DFT results

[r²SCAN+rVV10] slab model of the orthorhombic Pbcn HfO2 (111) surface (free-standing, 5 cation layers), indices based on a 4.9 × 5.7 × 5.2 Å unit cell, +1.5% in-plane biaxial strain, no adsorbates (remark: this method missed its lab check): interlayer relaxation between cation layers 1 and 2 relative to the bulk (numbered from the surface, averaged over both faces) = -0.1 %, interlayer relaxation between cation layers 2 and 3 relative to the bulk (numbered from the surface, averaged over both faces) = 0.2 %
[r²SCAN+rVV10] free-standing (100) slab of tetragonal (P42/nmc) Hf0.5Zr0.5O2 with 6 cation layers, orientation given in the axes of a 3.6 × 3.6 × 5.2 Å cell, Hf planes alternating with Zr planes, both faces clean (remark: this method missed its lab check; the film left that phase as it relaxed, and what it became depends on the search): interlayer relaxation between cation layers 1 and 2 relative to the bulk (numbered from the surface, averaged over both faces) = -35.7 %, interlayer relaxation between cation layers 2 and 3 relative to the bulk (numbered from the surface, averaged over both faces) = 40.0 %, interlayer relaxation between cation layers 3 and 4 relative to the bulk (numbered from the surface, averaged over both faces) = -29.5 %
[r²SCAN+rVV10] I41/amd TiO2 (anatase) as a freestanding (112) slab 4 cation layers thick, pristine surface (remark: this method missed its lab check): interlayer relaxation between cation layers 1 and 2 relative to the bulk (numbered from the surface, averaged over both faces) = -2.5 %, interlayer relaxation between cation layers 2 and 3 relative to the bulk (numbered from the surface, averaged over both faces) = -0.5 %
[r²SCAN+rVV10] a free-standing (110) film of 6 cation layers cut from tetragonal (P42/nmc) ZrO2, indexed on a 3.6 × 3.6 × 5.2 Å cell, with 2 HF taken up on each face per 26 Å² cell (remark: not checked against measurements): interlayer relaxation between cation layers 1 and 2 relative to the bulk (numbered from the surface, averaged over both faces) = 0.3 %, interlayer relaxation between cation layers 2 and 3 relative to the bulk (numbered from the surface, averaged over both faces) = -0.2 %, interlayer relaxation between cation layers 3 and 4 relative to the bulk (numbered from the surface, averaged over both faces) = 0.0 %
[r²SCAN+rVV10] unsupported (01-12) slab of corundum-type α-Ga2O3 (space group R-3c) containing 14 cation layers, indices based on a 5.0 × 5.0 × 13.4 Å unit cell, bare surfaces (remark: this method missed its lab check): interlayer relaxation between cation layers 1 and 2 relative to the bulk (numbered from the surface, averaged over both faces) = -10.0 %, interlayer relaxation between cation layers 2 and 3 relative to the bulk (numbered from the surface, averaged over both faces) = 3.1 %, interlayer relaxation between cation layers 3 and 4 relative to the bulk (numbered from the surface, averaged over both faces) = -1.1 %, interlayer relaxation between cation layers 4 and 5 relative to the bulk (numbered from the surface, averaged over both faces) = 0.0 %, interlayer relaxation between cation layers 5 and 6 relative to the bulk (numbered from the surface, averaged over both faces) = -0.1 %, interlayer relaxation between cation layers 6 and 7 relative to the bulk (numbered from the surface, averaged over both faces) = 0.0 %
[r²SCAN+rVV10] free-standing rock-salt (Fm-3m) MgO(210) slab with 26 cation layers, pristine surface (remark: this method missed its lab check): interlayer relaxation between cation layers 1 and 2 relative to the bulk (numbered from the surface, averaged over both faces) = 2.1 %, interlayer relaxation between cation layers 2 and 3 relative to the bulk (numbered from the surface, averaged over both faces) = -21.9 %, interlayer relaxation between cation layers 3 and 4 relative to the bulk (numbered from the surface, averaged over both faces) = 15.7 %, interlayer relaxation between cation layers 4 and 5 relative to the bulk (numbered from the surface, averaged over both faces) = -2.9 %, interlayer relaxation between cation layers 5 and 6 relative to the bulk (numbered from the surface, averaged over both faces) = -0.8 %, interlayer relaxation between cation layers 6 and 7 relative to the bulk (numbered from the surface, averaged over both faces) = 0.7 %